{"formula": "cubic C (carbon)", "sg": "Fd-3m", "case": "S–Si defect pair (S_C–Si_C), charge -1, spin 1/2, about Cs symmetry, nucleus: C with 4 C at 1.51 to 1.55 Å, 5.3 Å from the atom with the most spin, mean of 2 alike", "xc": "DD-PBE0 on HSE06 geometries", "isotropic ¹³C hyperfine coupling a [MHz]": 21.4, "axial ¹³C hyperfine coupling b (A∥ = a + 2b) [MHz]": 1.02, "net spin on the atom (in its Voronoi cell) [electrons]": 0.011}
{"formula": "4H-silicon carbide", "sg": "P63mc", "case": "As–Mg defect pair (As_Si–Mg_Si), 4H polytype, charge +1, spin 1, on the hexagonal site of Si and the quasi-cubic site of Si, about Cs symmetry, nucleus: C with 4 Si at 1.88 to 1.89 Å, 2.88 Å from the atom with the most spin, mean of 2 alike", "xc": "HSE06", "isotropic ¹³C hyperfine coupling a [MHz]": 7.53, "axial ¹³C hyperfine coupling b (A∥ = a + 2b) [MHz]": 3.31, "net spin on the atom (in its Voronoi cell) [electrons]": 0.059, "net s spin on the atom (in its PAW sphere) [electrons]": 0.003, "net p spin on the atom (in its PAW sphere) [electrons]": 0.035}